First-principles data

ZrNbN (P3m1)
functional: GGA-PBEsol
density of electronic states g(E) within roughly 0.2 eV on either side of the Fermi level: 0.345 states/eV per atom
average electron speed at the Fermi level: 3.288 10⁵ m/s
Hill-averaged shear modulus G$_H$: 98.04 GPa
VRH Young's modulus: 254.9 GPa
elastic constant C$_{11}$: 378.9 GPa
elastic constant C$_{12}$: 133.7 GPa